Computed values

* Co at the Σ = 9 (114)[1-10] symmetric tilt grain boundary in fcc Cu, solute coverage of 0.92 nm⁻²: r2SCAN meta-GGA (remark: this method missed its lab check; a lower structure may exist; the solute's site lies off the boundary plane) segregation energy from its most stable site in bulk Cu (negative if bound) (most stable site) -0.01 eV